crystal  space group  theory  remark  density of states within about 0.4 eV of the Fermi level [states/eV per atom]
Y₄Si₃  I4̄3d  vdW-DF  doubtful: the average over energy may be far from the value at the Fermi level itself, and can even change the other way  0.437